Calculated properties

With r2SCAN+U, we obtain for galaxite (MnAl2O4) an average on-site force constant of Mn of 212 N/m, an average on-site force constant of Al of 309 N/m and an average on-site force constant of O of 263 N/m.
With r²SCAN, we obtain for Cs3(NH3)4F3 (I-43d) an average on-site force constant of Cs of 32 N/m, an average on-site force constant of N of 743 N/m, an average on-site force constant of H of 263 N/m and an average on-site force constant of F of 37 N/m.
With r²SCAN, we obtain for C15 HfNi2 (Fd-3m) an average on-site force constant of Hf of 126 N/m and an average on-site force constant of Ni of 158 N/m.
With r2SCAN+U, we obtain for KFeMo2O8 (C2/c) an average on-site force constant of K of 36 N/m, an average on-site force constant of Fe of 230 N/m, an average on-site force constant of Mo of 976 N/m and an average on-site force constant of O of 260 N/m.
Calculations on LaTiAsO2 (Cmcm) with r²SCAN yield an average on-site force constant of La of 164 N/m, an average on-site force constant of Ti of 183 N/m, an average on-site force constant of As of 136 N/m and an average on-site force constant of O of 147 N/m.
Calculations on ZnPd2PtO6 (Cmmm) with r²SCAN yield an average on-site force constant of Zn of 79 N/m, an average on-site force constant of Pd of 533 N/m, an average on-site force constant of Pt of 498 N/m and an average on-site force constant of O of 258 N/m.
Calculations on BaCaGe (Pnma) with r²SCAN yield an average on-site force constant of Ba of 45 N/m, an average on-site force constant of Ca of 60 N/m and an average on-site force constant of Ge of 57 N/m.
Calculations on BaFeF4 (Cmc21) with r2SCAN+U yield an average on-site force constant of Ba of 102 N/m, an average on-site force constant of Fe of 196 N/m and an average on-site force constant of F of 81 N/m.
With r²SCAN, we obtain for BaSrTa2O7 (Immm) an average on-site force constant of Ba of 98 N/m, an average on-site force constant of Sr of 116 N/m, an average on-site force constant of Ta of 507 N/m and an average on-site force constant of O of 207 N/m.
Calculations on MgRuSbO6 (P42nm) with r²SCAN yield an average on-site force constant of Mg of 175 N/m, an average on-site force constant of Ru of 568 N/m, an average on-site force constant of Sb of 512 N/m and an average on-site force constant of O of 237 N/m.
Calculations on ScV3O9 (C2/c) with r²SCAN yield an average on-site force constant of Sc of 214 N/m, an average on-site force constant of V of 787 N/m and an average on-site force constant of O of 258 N/m.
With r2SCAN+rVV10, we obtain for MnGaSe3 (Cmc21) an average on-site force constant of Mn of 112 N/m, an average on-site force constant of Ga of 153 N/m and an average on-site force constant of Se of 110 N/m.
With r²SCAN, we obtain for Nb7Ru6B8 (P6/m) an average on-site force constant of Nb of 286 N/m, an average on-site force constant of Ru of 243 N/m and an average on-site force constant of B of 194 N/m.
Calculations on CaGeSe2 (Pmn21) with r2SCAN+rVV10 yield an average on-site force constant of Ca of 84 N/m, an average on-site force constant of Ge of 57 N/m and an average on-site force constant of Se of 78 N/m.
With r²SCAN, we obtain for cubic TiAl3 an average on-site force constant of Ti of 149 N/m and an average on-site force constant of Al of 124 N/m.
With r²SCAN, we obtain for Ba2LaTaO6 (R-3) an average on-site force constant of Ba of 87 N/m, an average on-site force constant of La of 213 N/m, an average on-site force constant of Ta of 431 N/m and an average on-site force constant of O of 149 N/m.